Computed values

Sc3CP in Cmcm
functional: AM05
N(E) within ~0.2 eV of EF: 0.836 states/eV per atom

NbWMo2 in Immm, (100) surface, 9.5 Å film
functional: DFT (PBEsol)
N(E) within ~0.2 eV of EF: 1.046 states/eV per atom

ScAgGa (100) in Immm, No. 71, 6.7 Å thick layer
functional: vdW-DF2
N(E) within ~0.2 eV of EF: 1.058 states/eV per atom

TaIr3 (0001) in R-3m, No. 166, 17.8 Å thick layer
functional: r²SCAN+SOC
N(E) within ~0.2 eV of EF: 0.543 states/eV per atom

Pu2Ni2In in P4/mbm, No. 127
functional: HSEsol
remark: not the ground state
N(E) within ~0.2 eV of EF: 0.492 states/eV per atom
spin polarization near the Fermi level: 19.77 %
largest on-site spin moment: 4.697 Bohr magnetons

Sc3MnAl3Si2 in P-62m, (10-10) surface, 11.4 Å film
functional: DFT (r2SCAN)
remark: not the ground state
N(E) within ~0.2 eV of EF: 0.482 states/eV per atom
spin polarization near the Fermi level: -51.63 %
largest on-site spin moment: 2.975 Bohr magnetons

Ti2RhSi2 (100) in P4/mbm, No. 127, 6.1 Å thick layer
functional: r²SCAN+SOC
N(E) within ~0.2 eV of EF: 0.752 states/eV per atom

ZrTiZnGa (100) in I-4m2, No. 119, 6.2 Å thick layer
functional: DFT-LDA
N(E) within ~0.2 eV of EF: 1.156 states/eV per atom

CaFeSn3 in I4mm, (100) surface, 7.1 Å film
functional: DFT (r2SCAN)
remark: doubtful
N(E) within ~0.2 eV of EF: 0.619 states/eV per atom
spin polarization near the Fermi level: -28.09 %

Pt3Au2, (0001) surface slab, approximately 12 Å thick, {111} in cubic notation, with palladium replacing the outermost platinum
functional: vdW-DF3-opt2
N(E) within ~0.2 eV of EF: 0.865 states/eV per atom

CaAuAgIn (110) in F-43m, No. 216, 9.8 Å thick layer
functional: r²SCAN+rVV10
remark: doubtful
N(E) within ~0.2 eV of EF: 0.492 states/eV per atom

ZrTiGe in P-62m, No. 189
functional: HLE17
N(E) within ~0.2 eV of EF: 0.823 states/eV per atom

PtPd2Al in I4/mcm, No. 140
functional: mBEEF
N(E) within ~0.2 eV of EF: 0.543 states/eV per atom

CoAg in P-3m1, (10-10) surface, 7.0 Å film
functional: r²SCAN+rVV10
N(E) within ~0.2 eV of EF: 0.609 states/eV per atom
spin polarization near the Fermi level: -56.13 %
largest on-site spin moment: 2.129 Bohr magnetons

Ta2NbWC4 (110) in P4mm, No. 99, 4.4 Å thick layer
functional: hybrid DFT (HSE06)
N(E) within ~0.2 eV of EF: 0.318 states/eV per atom

Sr8RhAu2 (110) in C2/m, No. 12, 7.6 Å thick layer
functional: r²SCAN+SOC
N(E) within ~0.2 eV of EF: 0.601 states/eV per atom

SmTlS2 (11-20) in R-3m, No. 166, 4.1 Å thick layer
functional: DFT (PBEsol)
N(E) within ~0.2 eV of EF: 2.115 states/eV per atom
spin polarization near the Fermi level: 98.58 %
largest on-site spin moment: 5.252 Bohr magnetons

Y2CuGa, (110) surface slab, thickness ≈ 7 Å, Au substituted for the outermost Ga
functional: DFT-LDA
N(E) within ~0.2 eV of EF: 0.842 states/eV per atom

ThCd2 (10-11) in P6/mmm, No. 191, 8.0 Å thick layer
functional: r²SCAN+SOC
N(E) within ~0.2 eV of EF: 0.839 states/eV per atom

full-Heusler TiMn2Al
functional: vdW-DF-cx
remark: doubtful
N(E) within ~0.2 eV of EF: 0.613 states/eV per atom
⟨vF⟩: 1.673 10⁵ m/s
spin polarization near the Fermi level: -86.61 %
largest on-site spin moment: 1.803 Bohr magnetons

Ba2N2At in C2/c
functional: DFT (PBEsol)
N(E) within ~0.2 eV of EF: 0.459 states/eV per atom
GH: 19.36 GPa
modulus of elasticity (Hill average): 49.26 GPa
Hill-averaged Poisson ratio: 0.272
longitudinal wave velocity of the polycrystalline aggregate: 3.122 km/s
transverse elastic wave velocity in the polycrystal: 1.747 km/s

HfTiMnRh, (110) surface slab, thickness ≈ 9 Å, Cu substituted for the outermost Mn
functional: HISS
N(E) within ~0.2 eV of EF: 0.473 states/eV per atom

V4Cr2Mn3 in P-3m1, (0001) surface, 14.9 Å film
functional: HSEsol
N(E) within ~0.2 eV of EF: 0.474 states/eV per atom

MgLa2P2, (100) film, about 12 Å thick (on the ordered crystal's own axes), with Sc for the outermost La
functional: optPBE-vdW
N(E) within ~0.2 eV of EF: 0.559 states/eV per atom

IrRh2NiAl4 (10-10) in R-3m, No. 166, 6.0 Å thick layer
functional: HISS
N(E) within ~0.2 eV of EF: 0.198 states/eV per atom

Ni4Zn3Ge (100) in I4/mmm, No. 139, 7.7 Å thick layer
functional: DFT-LDA
N(E) within ~0.2 eV of EF: 0.513 states/eV per atom

PtPd8As2 in C2/m, (110) surface, 3.8 Å film
functional: DFT (PBEsol)
N(E) within ~0.2 eV of EF: 0.800 states/eV per atom

WMoIrAg in Pmm2, No. 25
functional: v2-sregTM
N(E) within ~0.2 eV of EF: 0.773 states/eV per atom

TaRu3 (0001) in P63/mmc, No. 194, 4.3 Å thick layer
functional: DFT (PBEsol)
N(E) within ~0.2 eV of EF: 1.212 states/eV per atom

TiAuAl (110) in I4mm, No. 107, 10.4 Å thick layer
functional: DFT (PBEsol)
N(E) within ~0.2 eV of EF: 0.792 states/eV per atom

BaCu2P2 (100) in P4/nmm, No. 129, 4.2 Å thick layer
functional: DFT (r2SCAN)
N(E) within ~0.2 eV of EF: 0.415 states/eV per atom

In3Ga4Ge2 in P-62m
functional: SG4
N(E) within ~0.2 eV of EF: 0.418 states/eV per atom